DFT results

W3S5Se, 2D form, +2.25% uniaxial strain along the shortest lattice vector, other dimensions fixed
functional: GLLB-SC
hole conductivity effective mass (directional harmonic mean): 1.757 mₑ